DFT results

At the DFT-r2SCAN level, NaPb₂Br₅ (C2/c) shows an electronic permittivity by r2SCAN of 4.93.

According to DFT-r2SCAN, Ca₃(SeO₃)₂Cl₂ (C2/m) has an electronic permittivity by r2SCAN of 2.91.

At the DFT-r2SCAN level, NaCuHfSe₃ (Cmcm) shows an electronic permittivity by r2SCAN of 8.75.

At the DFT-r2SCAN level, MgGa₂Te₄ (I4̄2m) shows an electronic permittivity by r2SCAN of 8.05.

According to DFT-r2SCAN, α-TiNBr (Pmmn) has an electronic permittivity by r2SCAN of 8.00.

At the DFT-r2SCAN level, ordered SrMg₁.₂Hg₀.₈P₂ (C2/m) shows an electronic permittivity by r2SCAN of 9.18.

According to DFT-r2SCAN, PbAs₂O₆ (P3̄1m) has an electronic permittivity by r2SCAN of 4.12.

At the DFT-r2SCAN level, NaTaS₃ (Pnma) shows an electronic permittivity by r2SCAN of 18.97.

At the DFT-r2SCAN level, Li2SiS3 (Cmc21) shows an electronic permittivity by r2SCAN of 4.06.

At the DFT-r2SCAN level, Tl4OF2 (C2/m) shows an electronic permittivity by r2SCAN of 6.72.

According to DFT-r2SCAN, TiO₂ (Pnma) has an electronic permittivity by r2SCAN of 6.68. Measurements on TiO2 (rutile, P42/mnm) find an electronic permittivity of 7.

According to DFT-r2SCAN, RbCuBr2 (P42/m) has an electronic permittivity by r2SCAN of 2.61.